{"formula": "ZrTaSi2", "sg": "Pmn21", "xc": "AM05", "remark": "doubtful: it includes the strain energy of another functional's geometry", "ΔH_f [eV/atom]": -0.8}
{"formula": "NiAs-type CrTe", "xc": "r2SCAN meta-GGA", "remark": "doubtful: it includes the strain energy of another functional's geometry", "ΔH_f [eV/atom]": -0.3}
{"formula": "ordered Na0.5Li0.5AlS2", "sg": "P3m1", "case": "2 + 2 superlattice", "xc": "GGA-PBEsol", "remark": "doubtful: it includes the strain energy of another functional's geometry", "ΔH_f [eV/atom]": -1.0}
{"formula": "NbNBr", "case": "sheet", "xc": "DFT-LDA", "remark": "doubtful: it includes the strain energy of another functional's geometry", "ΔH_f [eV/atom]": -0.9}
{"formula": "L10 NiFe", "xc": "MS2", "ΔH_f [eV/atom]": -0.1}
{"formula": "ordered Hf0.5Zr0.5Se0.5S0.5Te", "sg": "Pm", "case": "2 + 2 superlattice", "xc": "DFT-LDA", "ΔH_f [eV/atom]": -1.3}
{"formula": "NbVW2Ge4Si4", "sg": "Pmmm", "case": "1 + 1 superlattice", "xc": "SCAN", "remark": "doubtful: it includes the strain energy of another functional's geometry", "ΔH_f [eV/atom]": -0.2}
{"formula": "MoNi3", "sg": "Pmmn", "xc": "r2SCAN meta-GGA", "ΔH_f [eV/atom]": -0.1}
{"formula": "BaSrPt2P2", "sg": "P-3m1", "xc": "GGA-PBEsol", "ΔH_f [eV/atom]": -1.1}
{"formula": "Al2B2N2AsP", "sg": "P-6m2", "case": "3 + 3 superlattice", "xc": "PBE+D3(BJ)", "ΔH_f [eV/atom]": -0.3}
{"formula": "WS2", "case": "2D sheet", "xc": "DFT-LDA", "ΔH_f [eV/atom]": -1.0}
{"formula": "MnFeNi", "sg": "I4mm", "xc": "rVV10", "remark": "not the ground state; doubtful: the run may have ended in a false, metastable or unconverged electronic or spin state", "ΔH_f [eV/atom]": 0.1}
{"formula": "ordered Cd0.75Zn0.25S0.5Te0.5", "sg": "Pm", "xc": "WC", "ΔH_f [eV/atom]": -0.4}
{"formula": "HfTiCN", "sg": "P-6m2", "case": "4 + 4 superlattice", "xc": "RPBE", "remark": "doubtful: it includes the strain energy of another functional's geometry", "ΔH_f [eV/atom]": -1.0}
{"formula": "ordered Ge0.5Si0.5O2", "sg": "P21", "xc": "MS2", "remark": "doubtful: it includes the strain energy of another functional's geometry", "ΔH_f [eV/atom]": -2.3}
{"formula": "SnSeTe", "case": "sheet", "xc": "PBE+D3(BJ)", "ΔH_f [eV/atom]": -0.1}
{"formula": "SrPd2Ge2", "sg": "I4/mmm", "xc": "LAK", "remark": "doubtful: it includes the strain energy of another functional's geometry", "ΔH_f [eV/atom]": -0.6}
{"formula": "TaVNbCN2", "sg": "Amm2", "case": "2 + 2 superlattice", "xc": "DFT-LDA", "remark": "doubtful: it includes the strain energy of another functional's geometry", "ΔH_f [eV/atom]": -1.2}
{"formula": "CsVBr3", "sg": "P63/mmc", "xc": "PET-OMat-S+D3(BJ) (machine-learned potential)", "remark": "not the ground state", "ΔH_f [eV/atom]": -1.5}
{"formula": "TiMo2RuC2", "sg": "Imm2", "xc": "LAK", "remark": "doubtful: it includes the strain energy of another functional's geometry", "ΔH_f [eV/atom]": -0.2}
{"formula": "NiPd", "sg": "P-6m2", "case": "3 + 3 superlattice", "xc": "PET-OMat-S (machine-learned potential)", "ΔH_f [eV/atom]": 0.1}
{"formula": "PdNiSTe", "sg": "P3m1", "xc": "PBE+D2", "remark": "doubtful: it includes the strain energy of another functional's geometry", "ΔH_f [eV/atom]": -0.2}
{"formula": "TiTaN2", "sg": "P-6m2", "xc": "GGA-PBEsol", "remark": "doubtful: it includes the strain energy of another functional's geometry", "ΔH_f [eV/atom]": -1.6}
{"formula": "CsSnBrICl", "sg": "P4/mmm", "case": "2 + 2 superlattice", "xc": "GGA-PBEsol", "ΔH_f [eV/atom]": -1.3}